crystal & space group & case & experiment & method & remark & result \\
\hline
MgNbZn2 (110) & P4/mmm & 8.3 Å thick film & - & r2SCAN meta-GGA & - & E_surf 1.41 J m-2 \\
Ag4Cu (001) & C2/c & 6.9 Å thick film & - & DFT (PBEsol) & - & work function Φ 4.66 eV \\
La6RhSn2 (10-10) & P-62m & 22.0 Å thick film & - & DFT (PBEsol) & - & density of states within about 0.2 eV of the Fermi energy 1.121 states/eV per atom \\
CsHgFCl2 (010) & P2_1/m & 9.0 Å thick film & - & MS-B86bl & doubtful: the cells may differ in a second way, such as a distortion that only some of them made, so their differences needn't come from the stated change & ionisation energy 5.93 eV \\
LaYTe2O2 & Aea2 & - & - & DFT-LDA & - & calculated E_gap 0.00 eV \\
FrCdI3 & C2/m & - & - & HSE06 hybrid DFT & - & minimum atomic pair distance r_min 2.754 Å \\
Mg4NiO5 & C2/m & - & - & vdW-DF2 & doubtful & directionally averaged hole effective mass (harmonic mean) 4.058 m0 \\
Ti6MoWFe4 & I4/mmm & - & - & MACE-MPA-0 (machine-learned potential) & - & polycrystalline transverse sound velocity 2.932 km s⁻¹; Debye temperature (elastic) 405.9 K \\
PdCu3 (100) & I4/mmm & 5.5 Å thick film & bulk PdCu3 (Fm-3m): band gap 0 eV (a metal, no gap) & HISS+SOC & - & calculated E_gap 0.00 eV \\
Mg2VO3 & Immm & - & - & MS1 & - & largest atomic spin magnetic moment 2.538 μ_B \\
Ag2ZnSiO4 & Pc & Au dopant on a Zn site, substituted fraction x = 1/4 & - & HSE06 hybrid DFT & - & calculated largest gap near EF 1.169 eV; calculated highest occupied to lowest unoccupied eigenvalue gap 1.169 eV; total magnetization of the cell 1 μ_B; largest atomic spin magnetic moment 0.333 μ_B \\
KLiS & - & (100) slab, approx. thickness 13 Å, Na instead of the outermost K & - & HSE06 hybrid DFT & - & calculated E_gap 3.59 eV \\
MgRhCu2 & P4/mmm & neutral interstitial H, cell size N_atoms = 32 & - & r²SCAN+D3(BJ) & - & density of states within about 0.4 eV of the Fermi energy 0.438 states/eV per atom \\
USeTe (110) & Pnma & 3.7 Å thick film & - & DFT (PBEsol) & - & electron affinity 4.67 eV \\
Ta5B2P & Fmmm & - & - & HSE06 hybrid DFT & - & density of states within about 0.4 eV of the Fermi energy 0.163 states/eV per atom \\
Ti6SnSb2 & - & (10-10) film, about 12 Å thick (on the ordered crystal's own axes), with Hf for the outermost Ti & - & DFT (PBEsol) & - & calculated E_gap 0.00 eV \\
HfZrMoN3 & P-6m2 & Ta dopant on a Zr site (site 1 of 2), substituted fraction x = 1/8 & - & BEEF-vdW & doubtful: it includes the strain energy of another functional's geometry & energy of substitution 1.06 eV \\
chalcopyrite CdSiAs2 & I-42d & Bi substituting for Cd, 1 in 8 & - & r2SCAN meta-GGA & - & calculated highest occupied to lowest unoccupied eigenvalue gap 0.000 eV \\
AuInSe2 & Fmm2 & - & - & DFT (PBEsol) & - & volume 27.8 Å^3/atom \\
Re2S3Se & P-1 & sheet, 1 layer & - & rev-vdW-DF2 & - & E_form -0.55 eV atom⁻¹ \\
MgGeN2 & I-42d & (110) surface, 10.0 Å film & - & DFT (PBEsol) & - & ionisation energy 5.38 eV \\
ordered GaAs0.375Sb0.625 & P1 & Bi dopant on a Sb site (site 5 of 5), substituted fraction x = 1/10 & - & r2SCAN meta-GGA & - & lattice parameter a 4.228 Å; lattice parameter b 7.324 Å; lattice parameter c 14.01 Å; mean distance between the dopant and its 4 nearest neighbours 2.678 Å; volume change per atom 0.664 % \\
Sc4AsSb2Bi & P2/m & - & - & HSE12 & - & density of states within about 0.4 eV of the Fermi energy 0.101 states/eV per atom \\
ordered In0.5Al0.5P0.25Sb0.25As0.5 & Cmm2 & - & - & DFT-LDA & - & volume 25.4 Å^3/atom \\